Computed values

low-density amorphous InGaZnO4 (5.24 g/cm³), In atom (neighbours O at 2.07, 2.11, 2.15, 2.16 and 2.21 Å; nearest metal Ga at 2.98 Å; 7.3 Å from the defect) at an O vacancy holding two H (charge +1; as one H on metal and a hydroxyl; the missing O was bonded to 1 In, 1 Ga and 1 Zn; nearest metals Ga at 1.7 Å, Zn at 2.0 Å, Zn at 2.9 Å, In at 3.0 Å and In at 3.6 Å) by HSE06 on r²SCAN geometries (remark: not checked against measurements; a learned potential made the glass; this method's Ga and In couplings were 30 to 70% too small in two measured radicals; the isotropic part lacks core polarization) → Fermi contact term for ¹¹⁵In 82.0 MHz, weakest principal hyperfine coupling to the indium-115 nucleus 81.0 MHz, ¹¹⁵In hyperfine interaction along the principal axis of second-strongest coupling 82.0 MHz, ¹¹⁵In hyperfine interaction along the principal axis of strongest coupling 83.0 MHz